Crystal & Space group & Theory & Modulus of rigidity (G) [GPa] & Elastic modulus [GPa] \\
\hline
ZrVTc & Imma & r2SCAN & 59 & 159 \\